Q: What does DFT (r2SCAN) give for ordered Al0.5Sc0.25In0.25N (space group R3m)?
A: The direction-averaged hole mass mh (harmonic mean) is 0.709 mₑ.

Q: What does SCAN give for CaPbZrTiO6 (space group Pm) (+3% (010) biaxial strain) (remark: doubtful)?
A: The direction-averaged hole mass mh (harmonic mean) is 1.769 mₑ.

Q: What does DFT (LDA) give for KYZr2O6 (space group Amm2)?
A: The direction-averaged hole mass mh (harmonic mean) is 1.642 mₑ.

Q: What does DFT (PBE) give for SrSnO2 (space group P21/m) (+0.75% shear strain between [001] and [010])?
A: The direction-averaged hole mass mh (harmonic mean) is 2.830 mₑ.